{"compound": "LiH2AsOF6", "space_group": "Imma", "system": "neutral F vacancy (site 1 of 2), 44-atom cell", "method": "r2SCAN+rVV10", "net spin moment of the cell [μB]": 1}